[HISS] Ir2RuW3 (P4/mmm, #123), (1 1 0) slab, slab thickness = 7.8 Å: WF = 4.90 eV